Calculated properties

r2SCAN+rVV10 gives Chevrel-phase SnMo6S8 a theoretical density of 5.69 g cm⁻³, an E_hull (compound itself excluded from the hull) of 30 meV atom⁻¹, a cohesive energy per atom of 5.04 eV/atom and a DOS at the Fermi level of 0.71 per eV per atom.

r2SCAN+rVV10 gives monoclinic BiPtO4 [No. 10] a theoretical density of 10.04 g cm⁻³, an E_hull (compound itself excluded from the hull) of 81 meV atom⁻¹, a cohesive energy per atom of 4.27 eV/atom and a DOS at the Fermi level of 0.16 per eV per atom.

DFT-r2SCAN gives trigonal Fe3Ru3Ag [No. 156] a theoretical density of 10.13 g cm⁻³, an E_hull (compound itself excluded from the hull) of 172 meV atom⁻¹, a cohesive energy per atom of 4.94 eV/atom and a DOS at the Fermi level of 0.78 per eV per atom.

r2SCAN+rVV10 gives tetragonal RuV2O7 [No. 122] a theoretical density of 3.73 g cm⁻³, an E_hull (compound itself excluded from the hull) of 101 meV atom⁻¹ and a cohesive energy per atom of 5.67 eV/atom.